formula	space group	system	theory	remark	reciprocal of the direction-averaged inverse hole effective mass [m_0]
AgAl2NaTe4	I-4	-	SG4	-	0.368
As2Be	C2/c	at a pressure of 8 GPa	DFT (PBEsol)	doubtful: the gap is so narrow that the bands may be inverted	0.150
C6H4ClNO	P21	+2% biaxial strain in the (100) plane, other dimensions held	r2SCAN+D4	doubtful	3.633
F4K2O2Te	I4/m	in the Rb2TeO2F4 lattice	DFT (PBEsol)	doubtful	8.381
HfMo2Se8	P-3m1	-	rVV10	doubtful: the gap is so narrow that the bands may be inverted	0.459
Ba3MgO9Ta2	P-3m1	-	DFT (PBEsol)	doubtful	1.261
C4H5IN2O	P-1	at a pressure of 4 GPa	PBEsol+D3	-	2.463
Cd4O8SiSn	P3m1	-	DFT (PBEsol)	-	1.419
InLiTe2	I-42d	in the LiGaTe2 lattice	GLLB-SC	-	0.385
Al2BaGa2O7	P63/m	at a pressure of 3 GPa	DFT (r2SCAN)	-	2.226
Mg3P2	C2/m	-	DFT (r2SCAN)	-	0.500
CaCl6GeIn2	R3	-	DFT (r2SCAN)	-	1.964
Li6PO5Br	F-43m	+1% biaxial strain in the (001) plane	DFT (r2SCAN)	doubtful	2.753
C16H14IN3S2	P1	at a pressure of 3 GPa	r2SCAN+D3(BJ)	doubtful	6.923
BaGa2GeO6	R-3	-	DFT (PBEsol)	doubtful	2.660
C3H20N4O10	Fmm2	at a pressure of 3 GPa	r2SCAN+D3(BJ)	doubtful	5.098